Calculated properties

ordered Ba₀.₅Ca₀.₅F₂ (Cmc2₁) by HSE06 => calculated bandgap 8.47 eV
LaO2 (Fm-3m) by AM05 (remark: doubtful: it includes the strain energy of another functional's geometry) => E − E(Immm) 235.1 meV per atom